When an O atom (bonded to 1 In, 1 Ga and 1 Zn; 2.86 Å from the defect) at an O vacancy (charge +2; the missing O was bonded to 2 Ga and 1 Zn; nearest metals Ga at 1.8 Å, Zn at 2.0 Å, Ga at 2.1 Å, Ga at 3.3 Å and Ga at 3.7 Å) in low-density amorphous InGaZnO4 (5.53 g/cm³) is calculated with r²SCAN (remark: such values missed their lab check; a learned potential made the glass), the quadrupole coupling C_Q of ¹⁷O is 4.32 MHz and the field-gradient asymmetry η is 0.04.